Simulation summary

Compound; Symmetry; System; Functional; Remark; Result; observed
hexagonal Ba3IrC3N3; P6_3/m; Rh-on-Ir substitution, 1 of 4 replaced; DFT (PBEsol); -; "theoretical widest gap near the Fermi level 0.475 eV; theoretical gap between filled and empty levels 0.475 eV"; -
rhombohedral HgGe2S2; R-3m; -; DFT (r2SCAN); -; "theoretical widest gap near the Fermi level 0.458 eV; theoretical gap between filled and empty levels 0.458 eV"; -
orthorhombic ordered Cd0.75Zn0.25S0.5Se0.5; Amm2; -; hybrid DFT (HSE06); -; "theoretical widest gap near the Fermi level 0.929 eV; theoretical gap between filled and empty levels 0.929 eV"; -
monoclinic Cd5ZnS5Te; Cm; -; hybrid DFT (HSE06); -; "theoretical widest gap near the Fermi level 1.400 eV; theoretical gap between filled and empty levels 1.400 eV"; -
rhombohedral SrSnS3; R-3; -; hybrid DFT (HSE06); -; "theoretical widest gap near the Fermi level 2.568 eV; theoretical gap between filled and empty levels 2.568 eV"; -
CsP2H3O6; P-1; -; hybrid DFT (HSE06); -; "theoretical widest gap near the Fermi level 7.087 eV; theoretical gap between filled and empty levels 7.087 eV"; -
orthorhombic BaLaNO; Pca2_1; neutral La vacancy, supercell size: 32 atoms; HSE06+SOC; -; "theoretical widest gap near the Fermi level 1.265 eV; theoretical gap between filled and empty levels 1.265 eV; net spin moment of the cell 2.986 μB; largest spin moment on one atom 0.546 μB; largest orbital moment on one atom, in size 0.029 μB"; -
hexagonal Mg3BN3; -; Mo-on-Mg substitution (4-fold site), 1 of 24 replaced; DFT (PBEsol); -; "theoretical widest gap near the Fermi level 0.359 eV; theoretical gap between filled and empty levels 0.359 eV"; -
tetragonal Zn2SiO4; I-42d; -; TPSSh; -; "theoretical widest gap near the Fermi level 3.964 eV; theoretical gap between filled and empty levels 3.964 eV"; Zn2SiO4 (willemite, R-3): band gap 5.4 eV
Ra2MgSb2; Ibam; Cs substituting for Ra, 1 in 12; hybrid DFT (HSE06); -; "theoretical widest gap near the Fermi level 1.349 eV; theoretical gap between filled and empty levels 0.000 eV"; -
triclinic Ga4Al2PAs5; P1; neutral interstitial P, supercell size: 24 atoms; hybrid DFT (HSE06); -; "theoretical widest gap near the Fermi level 0.719 eV; theoretical gap between filled and empty levels 0.000 eV"; -
Hg2ZnS3; C2; Cu substituting for Hg, 1 in 8; DD-RSH-CAM; doubtful; theoretical widest gap near the Fermi level 2.676 eV; -
monoclinic ScCu4In3O8; P2/m; -; DSH; -; "theoretical widest gap near the Fermi level 2.705 eV; theoretical gap between filled and empty levels 2.705 eV"; -
ScAgTe2; P2/m; neutral Sc vacancy (site 1 of 2), 32-atom cell; hybrid DFT (HSE06); -; "theoretical widest gap near the Fermi level 0.909 eV; theoretical gap between filled and empty levels 0.000 eV"; -
CaMgSc4O8; R3m; Zr substituting for Sc (4-fold site), 1 in 16; r2SCAN+rVV10; -; "theoretical widest gap near the Fermi level 4.322 eV; theoretical gap between filled and empty levels 0.000 eV"; -
Mg2Zn6S7Se; Cm; neutral Mg vacancy (site 2 of 2), 32-atom cell; hybrid DFT (HSE06); -; "theoretical widest gap near the Fermi level 2.553 eV; net spin moment of the cell 2 μB; largest spin moment on one atom 0.412 μB"; -